DFT results

Task: estimate the RPBE-D3//r²SCAN+rVV10 result for GaMe3 adsorbed on fluorinated β-Ga2O3(010), with 2.9 terminal F and 8.7 bridging F per nm² (coverage 0.73 per nm², reacted: split into GaC2H6 (on F) and CH3 (on Ga), 1 Ga-C bond opened) (remark: not checked against measurements; the surface is metastable, as it has a lower form; other products may be lower).
Answer: reaction energy for chemisorption from the gas, with reaction at the surface (negative = exothermic) -2.20 eV

Task: estimate the PBE0-D3(BJ)//ωB97X-D3(BJ) result for the electron-induced dipolar dissociation of gaseous IrO₂Br₂ into Br⁻ and IrO₂Br⁺ (remark: not checked against measurements).
Answer: 0 K thermochemical threshold energy 7.91 eV

Q: What does PBEsol give for the α-PbO₂ form of TiO₂ co-doped on the Ti sublattice with 4 Al and 4 Sb per 8 formula units (lowest arrangement found, stress-free) (remark: the same calculation in r2SCAN+rVV10 missed its lab check; these methods wrongly put other TiO2 phases below rutile; the α-PbO2-type cell's phonons weren't tested)?
A: The total energy with respect to the rutile phase is 13.1 meV per formula unit.

Q: What does r2SCAN give for an O atom (of a hydroxyl; neighbours In at 2.27 Å (which has 6 O), In at 2.33 Å (6 O); H at 0.978 Å; 0.98 Å from the defect) at interstitial H (charge +1; as a hydroxyl; nearest metals In at 2.6 Å, In at 2.8 Å, In at 2.9 Å, In at 3.2 Å and In at 3.3 Å) in non-crystalline In₂O₃ (remark: such values missed their lab check; a learned potential made the glass)?
A: The oxygen-17 quadrupolar coupling C_Q is -5.80 MHz and the quadrupolar asymmetry is 0.48.

Task: estimate the r²SCAN+rVV10 result for the reaction AlCl* + 2 F* → Al vacancy + AlF2Cl(g) at a top Al atom (originally bonded to 5 F) on AlF₃ in the amorphous phase (1.39 nm² cell) (remark: not checked against measurements; one site of one small amorphous model).
Answer: energy to desorb the etch product 4.28 eV

Q: What does r2SCAN give for a vacancy of O next to a vacancy of O in HfZrO4 [Pc] (polar orthorhombic phase, Hf and Zr in alternate (001) planes, charge 0, on the O site with 2 Hf at 2.12 to 2.24 Å and 2 Zr at 2.15 to 2.26 Å) (remark: such values missed their lab check, which had only other elements)?
A: The initial-state Zr 3d BE shift vs. pristine bulk (one atom, 1.7 Å from defect center) is -0.72 eV, the initial-state Zr 3d BE shift vs. pristine bulk (one atom, 2.9 Å from defect center) is -0.50 eV and the initial-state Zr 3d BE shift vs. pristine bulk (one atom, 3.4 Å from defect center) is -0.31 eV.

Task: estimate the r²SCAN+rVV10 result for the reaction Hf(THF)* + 4 F* → Hf vacancy + HfF4(THF)(g) at a top Hf atom (originally bonded to 6 F) on HfF₄(100) slab (1.52 nm² cell) (remark: not checked against measurements).
Answer: energy to desorb the etch product 4.33 eV

Q: What does LDA give for Be-doped rock-salt MgO (1 Be replacing Mg in 16 formula units) ((001) film at -2% biaxial strain, space group Cm, pseudocubic axes a ≤ b, single domain at 0 K and fixed strain) (remark: not checked against measurements; r2SCAN+rVV10 missed a lab check of how strain shifts anatase's soft mode; r2SCAN+rVV10 misses the rise in permittivity seen in real (Be,Mg)O films)?
A: The electric-field-induced polarisation at 1 MV/cm along the softer of the two film-normal directions is 0.98 μC/cm² and the stored energy density at an out-of-plane field of 1 MV/cm in the softer direction is 0.49 J/cm³.

Q: What does r²SCAN+rVV10 give for a rutile cell of 8 TiO₂ formula units in which tin replaces 2 of the titanium atoms (one quasi-random cell, stress-free, space group P1, the ideal rutile cell's axes a ≤ b) (remark: this method missed its lab check; functionals disagree on how polar it is; the cell is polar, so this may be a frozen ferroelectric's response; undoped rutile TiO2 comes out much too soft)?
A: The frequency of the soft mode polarized along a is 42 1/cm, the soft-mode frequency (E ∥ b) is 42 1/cm, the c-axis soft-mode frequency is 255 1/cm, the fraction of the a-axis ionic permittivity due to the soft mode is 0.36, the soft-mode dielectric strength normalised to the sum over all polar phonons (E ∥ b) is 0.44 and the soft-mode fraction of the ionic dielectric tensor component ε_ion,cc is 0.44.

Q: What does r2SCAN give for a Ga atom (bonded to 5 O; to 4 O without the defect; 3.84 Å from the defect) at an O vacancy (charge +2; the missing O was bonded to 3 Ga; nearest metals Ga at 1.8 Å, Ga at 2.1 Å, Ga at 2.3 Å, In at 2.8 Å and Ga at 3.3 Å) in non-crystalline In–Ga–Zn oxide with [In]:[Ga]:[Zn] = 1:4:1 (remark: such values missed their lab check; a learned potential made the glass; includes a lasting rearrangement of the glass)?
A: The nuclear quadrupole coupling constant C_Q of ⁷¹Ga is 19.6 MHz and the quadrupolar asymmetry is 0.33.

Q: What does r²SCAN+rVV10 give for Sn on B's site beside Cl on N's site in free-standing monolayer h-BN?
A: The preferred charge state when the Fermi level lies at the middle of the band gap is 0.00 e.

Q: What does optB88-vdW//rev-vdW-DF2 give for the W(110) surface reaction H* + ZnBr* → HBr* + Zn* (remark: this method puts whole depositions too far uphill)?
A: The energy of reaction with all species adsorbed separately is 1.98 eV.

Q: What does PBE0-D3(BJ)//ωB97X-D3(BJ) give for the gas-phase dissociation 4-ClC6H4NH2 → C6H5ClN (SMILES [NH]c1ccc(Cl)cc1) + H (parent molecule: 4-chloroaniline) (remark: not checked against measurements)?
A: The bond dissociation energy at 0 K is 3.75 eV.

Task: estimate the rev-vdW-DF2//r²SCAN+rVV10 result for the reaction Ru(PhEt)(Et-chd) → Ru(PhEt)* + Et-chd (Ru(PhEt)(Et-chd) = (1-ethyl-1,4-cyclohexadiene)(ethylbenzene)ruthenium) at a full inhibitor layer of acetic acid (bound by AcOH + NH2* → C2H3O2* + NH3; 4.3 per nm²), less one molecule per cell, on amorphous Si₃N₄ with 4.3×10¹⁴ cm⁻² NH₂ and 4.3×10¹⁴ cm⁻² NH (1.16 nm² cell) (remark: not checked against measurements; its edge-sharing tetrahedra may be unusually reactive; one patch of a glass that a learned potential made; the separated products may be too high; the slab has a lower form).
Answer: reaction energy from the separated reactants to the separated products 2.05 eV

Q: What does LAK on r²SCAN geometries give for an O atom (neighbours Ga at 1.78 Å (which has 4 O), Ga at 1.79 Å (5 O); 2.93 Å from the defect) at an O vacancy (charge 0; the missing O was bonded to 3 Ga; nearest metals Ga at 1.4 Å, Ga at 1.5 Å, Ga at 2.1 Å, Ga at 3.2 Å and Ga at 3.3 Å) in amorphous oxide of Ga and Zn in the atomic ratio 5:1 (remark: such values missed their lab check; a learned potential made the glass)?
A: The oxygen-17 quadrupolar coupling C_Q is 5.28 MHz and the quadrupolar asymmetry is 0.81.

Q: What does r²SCAN+rVV10 give for the band of the antisymmetric deformation of GeH3 bonded to Si (2 modes per cell) at the reacting site before the step GeH3* → GeH* + H2(g) (at two bonded surface atoms (Si-GeH3 and Si-H)) on otherwise H-covered Si(110) (1.3 nm² cell) (remark: not checked against measurements; this method's intensities are noisy on Si and Ge, and weak ones by twofold or more)?
A: The IR intensity per cell from the dynamic dipole normal to the surface is 1.7 km/mol.

Q: What does PBEsol (partly with r²SCAN force constants) + T-matrix and Boltzmann transport give for a Ni_Sn center in rutile tin dioxide [P4₂/mnm] (neutral, 1e20 defects/cm³) (remark: the same calculation in r2SCAN missed its lab check)?
A: The average defect scattering rate of 1.5 THz phonons from mass contrast alone is 0.23 ns⁻¹, the average defect scattering rate of 2 THz phonons from mass contrast alone is 0.82 ns⁻¹, the average defect scattering rate of 3 THz phonons from mass contrast alone is 6.5 ns⁻¹, the average defect scattering rate of 4 THz phonons from mass contrast alone is 26 ns⁻¹, the average defect scattering rate of 6 THz phonons from mass contrast alone is 28 ns⁻¹ and the average defect scattering rate of 8 THz phonons from mass contrast alone is 51 ns⁻¹.

Q: What does HISS give for an H interstitial near the interface of fully strained Al₀.₅Ga₀.₅N on GaN(0001) (2.4 Å into the Al0.5Ga0.5N from interface 1, the Ga face, (0001), of GaN against Al0.5Ga0.5N, bonded to 1 N at charge +1, bonded to 2 Al + 1 Ga at charge -1) (remark: one site in one model; one charge is only metastable; its depth differs with its charge; the same calculation in HSE06 missed its lab check)?
A: The +1/0 trap level above the GaN valence band edge is 4.24 eV.

Task: estimate the LDA on rescaled PBEsol geometries result for the (210) surface plane of ruthenium aluminide (RuAl) [Pm3̄m] (unreconstructed, vicinal to (110), second lowest-energy edge termination in PBEsol at midway chemical potentials, whose least coordinated atom is Ru with 8 neighbours, with 0.5 fewer Al atoms per period than the crystal and its terraces would have) (remark: not checked against measurements).
Answer: WF 4.74 eV

Q: What does ωB97M-V//ωB97X-D3(BJ) give for the gas-phase formation of Mo(SiH₃)Cl₃ and HCl from MoCl₄ and SiH₄ by silylation (remark: not checked against measurements)?
A: The enthalpy barrier at 298 K with respect to the free reactants on the triplet potential energy surface is 136.6 kJ/mol.

Task: estimate the r2SCAN result for the 12 O atoms (those within 4 Å of the defect) at an O vacancy (charge +2; the missing O was bonded to 3 In and 1 Zn; nearest metals In at 2.0 Å, In at 2.2 Å, In at 2.6 Å, Zn at 2.8 Å and Zn at 2.9 Å) in amorphous In-Zn oxide (In:Zn = 1:3) (remark: not checked against measurements; a learned potential made the glass; includes a lasting rearrangement of the glass; without the cell's charged background, about 0.2 eV higher per unit of positive charge).
Answer: mean O 1s ΔBE (initial state, same atoms, defective minus defect-free) 0.08 eV

Q: What does DD-PBE0 on HSE06 geometries give for a Mn_Si center in 4H-silicon carbide (4H polytype, charge -1, spin 2, on the quasi-cubic site of Si, about Cs symmetry, nucleus: C with 3 Si at 1.83 to 1.87 Å and 1 Mn at 2.01 Å, 2.01 Å from the atom with the most spin)?
A: The carbon-13 contact hyperfine coupling is -9.04 MHz, the axial component b of the carbon-13 hyperfine tensor (A∥ = a + 2b) is -1.32 MHz and the local spin population from Voronoi analysis is -0.019 electrons.

Task: estimate the r2SCAN result for an O atom (bonded to 2 In and 2 Zn; to 2 In and 1 Zn without the defect; 1.76 Å from the defect) at interstitial H (charge -1; as a hydroxyl; nearest metals Zn at 2.4 Å, In at 2.4 Å, In at 2.8 Å, Zn at 3.0 Å and In at 3.0 Å) in amorphous oxide of In and Zn in the atomic ratio 1:2 (remark: such values missed their lab check; a learned potential made the glass; it may ionize in a larger cell; metals trap two of the electrons, and in HSE06 such forms are almost never as stable as charge +1; the sign means little, as η is near 1).
Answer: oxygen-17 quadrupolar coupling C_Q 3.64 MHz and quadrupolar asymmetry 0.90

Q: What does optB86b-vdW give for two-layer PtSe₂ with antiparallel alignment and atomic planes ordered AbC AcB from bottom to top (at +4% biaxial strain, sites lettered from the bottom, anions in capitals) (remark: not checked against measurements; sensitive to the choice of valence shells)?
A: The distance from the top atomic plane of the lower layer to the bottom atomic plane of the upper layer is 2.679 angstrom.